DFT results

Within transition-state theory on optB88-vdW//r2SCAN+rVV10 (no better than guessing on published processes), the initial uptake of Hf(NO3)4 after the inhibitor bis(dimethylamino)dimethylsilane (100 Pa; a full layer wherever it stays) on clean W(110) surface versus an a-SiO2 surface with 4.1 OH groups per nm² (at 10 Pa precursor) (remark: r2SCAN+rVV10 missed its lab check on sticking probabilities; first steps on ideal surfaces, not a film's selectivity; one patch of a glass that a learned potential made; the slab has a lower form; this approach missed its lab check on selectivity; uptake on SiO2 is rough; uptake on W(110) may be too high) is found to have a log10 of the uptake rate on W(110) over that on SiO2 (150 °C) of 8.1, a log10 of the uptake rate on W(110) over that on SiO2 (250 °C) of 7.6 and a log10 of the uptake rate on W(110) over that on SiO2 (350 °C) of 7.3.